transition-state theory on r²SCAN+rVV10 predicts that the reaction O-H* + SiMe3(NMe2) → O-SiMe3* + HNMe2 (SiMe3(NMe2) = (dimethylamino)trimethylsilane) on amorphous SiO2 with 4.1 OH per nm² (1.45 nm² cell, gas at 10 Pa) (remark: this method missed its lab check on sticking probabilities; one patch of a glass that a learned potential made; the saddle may be that of another motion; the slab has a lower form) has a log10 of the net rate per site in s⁻¹, ignoring competing reactions (150 °C) of 1.6, a log10 of the net rate per site in s⁻¹, ignoring competing reactions (250 °C) of 0.7, a log10 of the net rate per site in s⁻¹, ignoring competing reactions (350 °C) of 0.1 and a log10 of the net rate per site in s⁻¹, ignoring competing reactions (450 °C) of -0.3. transition-state theory on optB88-vdW//r²SCAN+rVV10 predicts that the reaction RuO4 → RuO3* + O* at a full inhibitor layer of methanesulfonic acid (bound by MeSO3H → CH3SO3* + ½ H2; 5.7 per nm²) on bare Ru(0001) (1.57 nm² cell, gas at 10 Pa) (remark: not checked against measurements; each molecule is taken to wait as the bound ion; from a constrained structure, not a true saddle; includes a rearrangement of the surface; the adsorbed precursor is ionized, so this holds only at about one per cell; the inhibitors move aside, over an unknown barrier; the top may be a constrained point on the way into the layer; with estimated vibrations) has a log10 of the net rate per site in s⁻¹, ignoring competing reactions (150 °C) of -19.2, a log10 of the net rate per site in s⁻¹, ignoring competing reactions (250 °C) of -13.2 and a log10 of the net rate per site in s⁻¹, ignoring competing reactions (350 °C) of -9.2. transition-state theory on r²SCAN+rVV10 predicts that the reaction [C2H5O]* + Ru(tmm)(CO)3 → [C2H5O]Ru(tmm)(CO)2* + CO (Ru(tmm)(CO)3 = tricarbonyl(trimethylenemethane)ruthenium) at a full inhibitor layer of ethanol (bound by EtOH + OH* → C2H5O* + H2O; 4.7 per nm²), less one molecule per cell, on a-Ta2O5 with a surface OH coverage of 4.7 per nm² (A = 1.27 nm², P = 10 Pa) (remark: not checked against measurements; an unconfirmed saddle; one patch of a glass that a learned potential made; the slab has a lower form; with estimated vibrations) has a log10 of the net rate per site in s⁻¹, ignoring competing reactions (150 °C) of -16.0, a log10 of the net rate per site in s⁻¹, ignoring competing reactions (250 °C) of -13.2 and a log10 of the net rate per site in s⁻¹, ignoring competing reactions (350 °C) of -11.3. transition-state theory on rev-vdW-DF2//r²SCAN+rVV10 gives the reaction Hf(NMe2)4 → HfC8H24N4(H)* (in which the surface's O-H bond parts, with what it took from the surface in brackets; Hf(NMe2)4 = tetrakis(dimethylamido)hafnium) at a full inhibitor layer of (diethylamino)trimethylsilane (bound by SiMe3(NEt2) + H* → SiC3H9* + C4H11N; 2.5 per nm²), less one molecule per cell, on a-HfO2 with a surface OH coverage of 6.7 per nm² (A = 1.19 nm², P = 10 Pa) (remark: not checked against measurements; a product has no bond to the surface, and might desorb; one patch of a glass that a learned potential made; the product can fall back, so it assumes a further step that takes 1 s; with estimated vibrations) a log10 of the net rate per site in s⁻¹, ignoring competing reactions (150 °C) of -14.9, a log10 of the net rate per site in s⁻¹, ignoring competing reactions (250 °C) of -16.0 and a log10 of the net rate per site in s⁻¹, ignoring competing reactions (350 °C) of -16.8. transition-state theory on r²SCAN+rVV10 gives the reaction OH* + FC6H4NH2 → C6H5FN* + H2O on a-Al2O3 with a surface OH coverage of 7.2 per nm² (A = 1.11 nm², P = 10 Pa) (remark: this method missed its lab check on sticking probabilities; one patch of a glass that a learned potential made; the slab has a lower form) a log10 of the net rate per site in s⁻¹, ignoring competing reactions (150 °C) of -4.7, a log10 of the net rate per site in s⁻¹, ignoring competing reactions (250 °C) of -2.8, a log10 of the net rate per site in s⁻¹, ignoring competing reactions (350 °C) of -2.7 and a log10 of the net rate per site in s⁻¹, ignoring competing reactions (450 °C) of -2.5. transition-state theory on r²SCAN+rVV10 predicts that the reaction [C5H7O2]* + Ru(EtCp)(dmpd) → dmpd* + [C5H7O2]Ru(EtCp)* (Ru(EtCp)(dmpd) = (2,4-dimethylpentadienyl)(ethylcyclopentadienyl)ruthenium) at a full inhibitor layer of acetylacetone (enol) (bound by Hacac → C5H7O2* + ½ H2; 3.4 per nm²), less one molecule per cell, on clean (100)-oriented TiN surface (A = 1.78 nm², P = 10 Pa) (remark: not checked against measurements; a structure isn't fully relaxed; from a constrained structure, not a true saddle; its electronic state is in doubt; the final products' energy is unknown; with estimated vibrations) has a log10 of the net rate per site in s⁻¹, ignoring competing reactions (150 °C) of -58.6, a log10 of the net rate per site in s⁻¹, ignoring competing reactions (250 °C) of -47.7 and a log10 of the net rate per site in s⁻¹, ignoring competing reactions (350 °C) of -40.2. transition-state theory on optB88-vdW//r²SCAN+rVV10 predicts that the reaction N-H* + Ru(tmm)(CO)3 → N-Ru(CO)3(tmm·H)* (Ru(tmm)(CO)3 = tricarbonyl(trimethylenemethane)ruthenium) at a full inhibitor layer of 1,2,4-triazole (bound by triazole + NH2* → C2H2N3* + NH3; 3.4 per nm²), less one molecule per cell, on amorphous Si3N4 with 4.3 NH2 and 4.3 NH per nm² (1.16 nm² cell, gas at 10 Pa) (remark: not checked against measurements; its edge-sharing tetrahedra may be unusually reactive; one patch of a glass that a learned potential made; the product can fall back, so it assumes a further step that takes 1 s; the slab has a lower form; with estimated vibrations) has a log10 of the net rate per site in s⁻¹, ignoring competing reactions (150 °C) of -15.0, a log10 of the net rate per site in s⁻¹, ignoring competing reactions (250 °C) of -14.7 and a log10 of the net rate per site in s⁻¹, ignoring competing reactions (350 °C) of -14.5. transition-state theory on r²SCAN+rVV10 gives the reaction [CO2]H* + RuO4 → [CO2]ORuO2(OH)* at a full inhibitor layer of HCOOH (bound by HCOOH → CHO2* + ½ H2; 6.7 per nm²) on clean (111) surface of copper (A = 1.48 nm², P = 10 Pa) (remark: not checked against measurements; with estimated vibrations) a log10 of the net rate per site in s⁻¹, ignoring competing reactions (150 °C) of -1.5, a log10 of the net rate per site in s⁻¹, ignoring competing reactions (250 °C) of 1.3 and a log10 of the net rate per site in s⁻¹, ignoring competing reactions (350 °C) of 2.5.